First-principles data

formula & symmetry & case & method & remark & result \\
\hline
tetragonal AlTaTi & P4/nmm & - & MACE-MPA-0 (machine-learned potential) & - & volume 17 Å³ per atom \\
rhombohedral ordered Cd₀.₂₅Zn₀.₇₅Se & R3m & - & DFT (PBEsol) & without LO-TO splitting & highest zone-center phonon 234 cm⁻¹ \\
A15 V3Ge & Pm-3n & -1.5% uniaxial strain along [001] & DFT (PBEsol) & - & density 7.215 g/cm³; mean distance to the nearest neighbour 2.387 Å; longest distance from V to its first shell of neighbours 2.900 Å; mean transverse strain 0.575 % \\
trigonal LiRbTe₂Zn & P3m1 & - & optB86b-vdW & - & hole mass (harmonic mean over directions) 0.388 m_e \\
tetragonal Au₂ScSi₂ & I4/mmm & - & hybrid DFT (HSE06) & - & formation energy -0.4 eV per atom \\
LiFeZr2O6 & R3 & - & PBEsol+SOC & - & magnetic moment 0.5 μB per atom \\
rhombohedral ordered MgS₀.₂Se₀.₈ & R3m & - & r2SCAN+D3(BJ)-ATM+SOC & - & hole mass (harmonic mean over directions) 0.686 m_e \\
triclinic AlGaMgSSeTe₂ & P1 & - & hybrid DFT (HSE06) & doubtful: it includes the strain energy of another functional's geometry & energy of mixing from MgGaAlSe2Te2 and MgGaAlS2Te2 in the P1 structure 0.679 meV/atom \\